Simulation summary

Q: What does r2SCAN+U give for tetragonal Ag2CrF6 (No. 136)?
A: The normalized volume derivative of the magnetic moment, (V/M)(dM/dV) is -0.56 and the K is 75.3 GPa.

Q: What does HSE06 give for monoclinic KGdGeSe4 (No. 4)?
A: The calculated Eg (direct) is 2.59 eV.

Task: estimate the r2SCAN result for orthorhombic CoRh6Ir5 (No. 71).
Answer: Co 3d orbital occupancy per atom 7.6, occupied Co 3d band center relative to the Fermi level -2.79 eV, Rh 4d orbital occupancy per atom 8.2, occupied Rh 4d band center relative to the Fermi level -3.35 eV, Ir 5d orbital occupancy per atom 7.8 and occupied Ir 5d band center relative to the Fermi level -3.71 eV

Task: estimate the r2SCAN+rVV10 result for monoclinic NbOI3 (No. 5).
Answer: average partial charge on niobium by Bader partitioning 2.18 e, average partial charge on oxygen by Bader partitioning -1.10 e and average partial charge on iodine by Bader partitioning -0.36 e

Q: What does r2SCAN give for orthorhombic La3CuN (No. 62)?
A: The density of states at the Fermi energy is 0.60 per eV per atom.

Q: What does r2SCAN give for tetragonal MgCu4P2 (No. 136)?
A: The bulk modulus B is 117 GPa.

Q: What does r2SCAN give for tetragonal WNiIr2 (No. 139)?
A: The saturation magnetisation μ_0M_s is 0.051 T and the DOS spin polarization at EF is -14 %.

Q: What does r2SCAN+rVV10 give for triclinic NH4AgMoSe4 (No. 1)?
A: The nearest-neighbour N–H distance is 1.02 angstrom, the nearest-neighbour Mo–Se distance is 2.33 angstrom and the nearest-neighbour Ag–Se distance is 2.60 angstrom.